Calculations on missing O atom near the interface of a GeO2 film on Ge(110) (0.3 Å into the amorphous GeO2 from interface 1, at a site bonded to 2 Ge) with HSE06 hybrid DFT (remark: one site in one model; one charge is only metastable; the carrier is trapped on other atoms nearby; a charge may be bound only by the small cell; this method missed its lab check; includes rebonding) yield an energy level above the valence band of germanium for a vertical change of charge state from -1 to -2 of 1.03 eV, an E(q = -2, geometry of q = -1) − E(q = -2, relaxed geometry) of 1.44 eV and a configuration-coordinate difference ΔQ between the -1 and -2 charge states of 21.9 amu^½ Å.